Calculated properties

compound	space group	case	method	remark	result
a-In2O3	-	O atom (neighbours In at 2.13 Å (which has 5 O), In at 2.24 Å (5 O), In at 2.29 Å (5 O), In at 2.52 Å (6 O); 2.71 Å from the defect) at an O vacancy (charge +2; the missing O was bonded to 3 In; nearest metals In at 2.2 Å, In at 2.4 Å, In at 2.6 Å, In at 3.2 Å and In at 3.6 Å)	DFT (r2SCAN)	not checked against measurements; a learned potential made the glass; without the cell's charged background, about 0.2 eV higher per unit of positive charge; with the core hole its sign may differ	initial-state O 1s binding-energy shift (relative to its element's mean in the defect-free film) 0.46 eV; initial-state O 1s binding-energy shift (relative to the same atom without the defect) 0.41 eV
hexagonal TiB2	#191	cobalt dopant on a boron site	optB86b-vdW on r2SCAN geometries	not checked against measurements; may not be converged with the cell's size	solution energy (against bulk Co and bulk B) 3.71 eV
otherwise hydrogen-covered silicon (001)-(2×1) surface	-	reaction SiH3Cl(g) → SiH2Cl* + H* (dissociative adsorption) at the two atoms of one dimer (bare Si and bare Si), surface supercell of 2.36 nm²	r2SCAN+rVV10	not checked against measurements	adsorption energy before reaction (negative if bound) -0.42 eV; reaction energy (from the separated reactants to the product) -2.44 eV
hydroxylated monoclinic HfO2(-111), with 2.3 terminal OH and 2.3 bridging OH per nm²	-	band of the antisymmetric Hf-O stretch of O bonded to three Hf (mixed with the bend of OH bonded to two Hf; skeletal bend at Hf bonded to seven O; one mode per cell) at the reacting site after the step O-HfCl3* + H2O → O-HfCl2(OH)* + HCl (earlier: HfCl4 binds at O-H and loses Cl as HCl), 1.3 nm² cell	DFT-PBEsol	such values missed their lab check in r2SCAN+rVV10; the product may have lower forms	harmonic wavenumber 696 cm-1